{"formula": "MnGeN2", "sg": "#156", "case": "-1% biaxial strain in the (0001) plane", "xc": "LDA", "remark": "not the ground state", "net magnetization [μB/atom]": 0.52}
{"formula": "Sc2BiFeO6", "sg": "#8", "case": "+1% biaxial strain in the (001) plane", "xc": "PBEsol", "net magnetization [μB/atom]": 0.50}
{"formula": "Ir2CoAl3", "sg": "#12", "case": "-2.4% uniaxial strain along [010]", "xc": "PBE", "net magnetization [μB/atom]": 0.05}
{"formula": "Cr6RuCoN2", "sg": "P4/mmm", "xc": "PBE", "net magnetization [μB/atom]": 0.13}